We ran B2GP-PLYP-D3(BJ)//ωB97X-D3(BJ) on the gas-phase dissociative electron attachment e⁻ + SiF2(NH2)2 → SiF(NH2)2⁻ + F (remark: not checked against measurements) and found that its thermochemical threshold at 0 K is 5.98 eV. We ran r²SCAN+rVV10//rev-vdW-DF2 on Al(N(CH₃)₂)(C₂H₅)₂ adsorbed on Al-terminated Al₃Ta(110) (remark: the same calculation in rev-vdW-DF2 missed its lab check; some starts fell apart, so it may be short-lived) and found that its E_ads (negative if bound) is -2.34 eV and its formation energy relative to Al(s), CH₄(g), NH₃(g) and H₂(g) is 2.71 eV. We ran harmonic transition-state theory on r²SCAN+rVV10//rev-vdW-DF2 on the reaction Ru(tmm)* → Ru* + tmm* on Ru(10-11) (tmm: trimethylenemethane) (remark: the same calculation in rev-vdW-DF2 missed its lab check on barriers; an earlier saddle may be higher) and found that its log10(k_f/s⁻¹) at 200 °C is 9.0, its log10(k_f/s⁻¹) at 300 °C is 9.6, its log10(k_f/s⁻¹) at 400 °C is 10.1 and its log10 of the backward rate constant in site⁻¹ s⁻¹ at 300 °C and unit coverages is 9.3. We ran HSE06-D3(BJ)//r²SCAN+rVV10 on the etch step (*N)2(*NH)SiF + H2O(g) → (*N)(*NH)SiF(OH) + *NH (H2O breaking the Si-N back bond (to *N)) on β-Si₃N₄(0001) passivated by 6.0 NH₂ and 6.0 NH per nm² (cell area 1.50 nm²) (remark: r2SCAN+rVV10 missed its lab check on barriers; a lower path may exist) and found that its forward activation barrier starting from the adsorbed reactant is 2.57 eV, its transition-state energy relative to the separated reactants is 2.16 eV and its barrier height for the reverse reaction is 1.71 eV. When O_i in a-InGaZnO₄ (quench rate 3 K/ps) (at a site where it rests at charge 0 as a peroxide ion, with O bonded to Zn at 1.97 Å, Ga at 2.11 Å, In at 2.29 Å, and O bonded to Zn at 2.08 Å, Zn at 2.14 Å) is calculated with r2SCAN meta-GGA (remark: a learned potential made the glass; not checked against measurements, and a related check on crystals missed; a single hole may be bound too weakly; one site in one model; includes a lasting rearrangement of the glass), the (−/0) thermodynamic transition level below the conduction band edge is 0.85 eV and the (−/0) thermodynamic transition level above the valence band edge is 0.63 eV. When the point defect Coᵢ in 4H-carborundum (4H polytype, charge 0, spin 1/2, about Cs symmetry, nucleus: C with 4 Si at 1.88 to 1.89 Å, 4.76 Å from the atom with the most spin, mean of 2 alike) is calculated with r²SCAN on HSE06 geometries (remark: this charge is never the stable one; in a test radical the isotropic part was over 25% off the all-electron value), the A_iso(¹³C) is 6.33 MHz and the ¹³C anisotropic hyperfine parameter b (A∥ = a + 2b) is 1.39 MHz. When an O vacancy with added 2 H near the interface of amorphous Al2O3 on amorphous InGaZn4O7 (0.2 Å into the amorphous Al2O3 from interface 1) is calculated with HSE06 hybrid DFT (remark: one site in one model; the passivant doesn't stay bonded at the defect; a nearby site is lower; a lower state of another sort isn't counted; its depth differs with its charge; this method missed its lab check), the defect level (+4/+2) above E_V of a-InGaZn₄O₇ is 1.51 eV. We ran rev-vdW-DF2 on the reaction Si3H8* → SiH3SiH2SiH2* + H* on Si-terminated C54-TiSi2(111) precovered with 10.3 Cl per nm² (1.36 nm² cell) (remark: this method missed its lab check on clean surfaces' barriers; the surface itself rearranges; the layer rearranges into a lower form than its reference; an adsorbed state may be short-lived; it may split as it lands; the layer has a lower arrangement that the search missed; counts from the reactant's rearranged layer; the top may be too high, as its layer is in a higher form than the reactant's; may include a further rebuilding of the surface) and found that its activation barrier relative to the adsorbed reactant is 1.97 eV.